monoclinic VTl4F7 (No. 12) by HSE06 hybrid DFT → computed smallest valence-to-conduction band separation at the same k-point 3.55 eV, computed band-gap energy (incl. SOC) 3.50 eV